First-principles data

formula  symmetry  system  theory  remark  result
RhSn4  P3121, No. 152  at 0.5 GPa  HISS  -  near-Fermi-level density of states (DOS, window half-width ≈ 0.4 eV) 0.228 states/eV per atom
Y7Ni2TeSe  Imm2, No. 44  -1% uniaxial strain along [001]  r²SCAN  -  cell volume per atom 25.5 Å³/atom
AsSb  C2/m, No. 12  -  LDA (VWN)  -  near-Fermi-level density of states (DOS, window half-width ≈ 0.2 eV) 0.085 states/eV per atom
WAs2  C2/m, No. 12  +0.8% biaxial strain in the (001) plane  r²SCAN  -  longest As bond length in the first coordination shell 2.984 Å; out-of-plane strain normal to (001) -0.529 %
Pd5PbSb  P4/mmm, No. 123  -  LDA  doubtful: it includes the strain energy of another functional's geometry  ΔEf -0.32 eV/atom
LiSbO2  P4/nmm  -  HSE06+BSE  -  50th-percentile optical transition energy 3.857 eV
TiNb3S4Se4  P3m1  -  rVV10  -  lowest Γ-point phonon frequency excluding acoustic modes (imaginary reported as negative) 12.83 cm^-1
Ba2Pb2As2O  I4/mmm, No. 139  -  PBEsol  -  near-Fermi-level density of states (DOS, window half-width ≈ 0.2 eV) 0.162 states/eV per atom
α-Ga2O3  -  +6.75% shear strain between [11-20] and [1-100]  r²SCAN  -  50th-percentile optical transition energy 10.61 eV; energy difference ΔE with respect to the unstrained lattice 15.60 meV per atom; shear stress τ 7.588 GPa
Ag3Sn2Sb  P4/mmm  -  TM  -  optical constant n at 193 nm 0.699; imaginary refractive index (193 nm) 1.861
MnRhIr6  Fmmm  -  GAM  -  near-Fermi-level density of states (DOS, window half-width ≈ 0.2 eV) 1.044 states/eV per atom; spin polarisation in the vicinity of the Fermi level 5.04 %; largest atomic spin magnetic moment 3.358 Bohr magnetons
UBi2O6  P-3m1, No. 164  +1.5% biaxial strain in the (0001) plane, other dimensions held  PBEsol  -  εs 50.3